Calculated properties

N3NbSc2 [I4/mmm, no. 139], double counting: following, bands: r2scan, kelvin: 600, wavelength: 633 by r²SCAN+DMFT at 600 K with no U on the anions, paramagnetic => lowest plasmon energy (DMFT, best-conducting or mean polarization) 2.26 eV
Hf2N3Ti [I4/mmm, no. 139] by r²SCAN+DMFT at 600 K with no U on the anions, paramagnetic => lowest plasmon energy (DMFT, best-conducting or mean polarization) 3.27 eV
AsGe2Mg4Ni6O16 [R3m, no. 160], double counting: following, bands: r2scan, kelvin: 600, wavelength: 5000 by r²SCAN+DMFT at 600 K with no U on the anions, paramagnetic => lowest plasmon energy (DMFT, best-conducting or mean polarization) 1.17 eV
layered perovskite distrontium ruthenate [I4/mmm, no. 139], double counting: following, bands: r2scan, kelvin: 600, wavelength: 633 by r²SCAN+DMFT at 600 K with no U on the anions, paramagnetic => lowest plasmon energy (DMFT, best-conducting or mean polarization) 1.60 eV